- diffusion of the interstitial Cu along the Σ5 (310)[001] symmetric tilt grain boundary in rock-salt TiN: RPBE (remark: not checked against measurements) segregation energy relative to the same defect in bulk TiN (negative = favourable) -5.47 eV